Calculated properties

Na2UTeO7 in Ama2 was studied in r2SCAN, where its spontaneous polarization equals 4.7 μC/cm², its switching energy barrier ΔE (upper limit) equals 36.2 meV per atom, its upper bound on the polar well depth equals 36.2 meV per atom, its ideal polarisation reversal field (upper limit) equals 150 MV/cm and its energy of the nonpolar reference structure relative to the polar phase equals 36.2 meV per atom.
Sr3SnSe4 in Pmm2 was studied in r2SCAN+rVV10, where its spontaneous polarization equals 11.4 μC/cm², its switching energy barrier ΔE (upper limit) equals 3.6 meV per atom, its upper bound on the polar well depth equals 3.6 meV per atom, its ideal polarisation reversal field (upper limit) equals 2.8 MV/cm and its energy of the nonpolar reference structure relative to the polar phase equals 3.6 meV per atom.